Simulation summary

[PBEsol] Ba2SnTiO6 in P4/mmm, #123: enthalpy of formation = -2.76 eV per atom
[PBEsol] ScSn2BiO6 in P4/mmm: enthalpy of formation = -1.48 eV per atom
[optB88-vdW] ordered Ge0.4Si0.6C in R3m, #160: enthalpy of formation = 0.47 eV per atom
[MACE-MPA-0 (machine-learned potential)] Ga3B3N4P2 in P3m1, #156 (remark: doubtful: it includes the strain energy of another functional's geometry): enthalpy of formation = 0.12 eV per atom
[r2SCAN] Ni6CuAl in P4/mmm, #123 (remark: doubtful: it includes the strain energy of another functional's geometry): enthalpy of formation = -0.18 eV per atom
[PBE+D2] ordered Ge0.2Si0.8C in P3m1, #156 (remark: doubtful: it includes the strain energy of another functional's geometry): enthalpy of formation = -0.15 eV per atom
[r2SCAN+D3(BJ)] KBiSn2O6 in C2/m, #12: enthalpy of formation = -1.57 eV per atom
[SevenNet-l3i5 (machine-learned potential)] NaSnS2 in Fd-3m, #227: enthalpy of formation = -0.68 eV per atom
[r2SCAN] Sn2BiPCl2, two-dimensional (2D) nanosheet: enthalpy of formation = -0.37 eV per atom
[r2SCAN] FeNiO2 in C2/m (remark: doubtful: it includes the strain energy of another functional's geometry): enthalpy of formation = -1.18 eV per atom
[PBEsol] RuCo2Ni2Si10 in R3m, #160: enthalpy of formation = -0.50 eV per atom
[PBE] ordered PtGe0.25Si0.75 in R3m, #160: enthalpy of formation = -0.48 eV per atom
[r2SCAN] Sr2YInTe5 in Cmc2_1, #36: enthalpy of formation = -1.49 eV per atom
[PBEsol] ordered Sn0.5Ge0.5Te in P2/m, #10, P2/m configuration: enthalpy of formation = -0.17 eV per atom
[PBEsol] CrTaNb2N4 in R-3m, #166: enthalpy of formation = -1.01 eV per atom
[PET-OMat-S (machine-learned potential)] LiScTa in P6_3/mmc, #194: enthalpy of formation = 0.37 eV per atom